DFT results

C₂ScW [#62] was studied in DFT (r2SCAN), where its shear modulus equals 124 GPa and its elastic modulus (E) equals 316 GPa.
Within DFT (r2SCAN), KTe4 [P21/c] is found to have a shear modulus of 6 GPa and an elastic modulus (E) of 17 GPa.
AsGa₃Mo₃Si₂ [#5] was studied in r2SCAN+rVV10, where its shear modulus equals 134 GPa and its elastic modulus (E) equals 325 GPa.
Zr8ON8 [R3m] was studied in DFT (r2SCAN), where its shear modulus equals 120 GPa and its elastic modulus (E) equals 305 GPa.